DFT results

Q: What does ωB97X-D3(BJ) give for gaseous S(OH)⁺ (triplet, cation of: hydroxosulfur)?
A: The distance between the sulfur and oxygen atoms is 1.528 Å.

Task: estimate the ωB97X-D3(BJ) result for gaseous SOCl2 (name: thionyl chloride).
Answer: distance between the sulfur and oxygen atoms 1.434 Å, S–Cl distance (center to ligand) 2.060 Å, bond angle ∠(Cl–S–Cl) 97 deg and Cl–S–O valence angle 107 deg

Task: estimate the ωB97X-D3(BJ) result for gaseous SO (name: sulfur monoxide).
Answer: distance between the sulfur and oxygen atoms 1.480 Å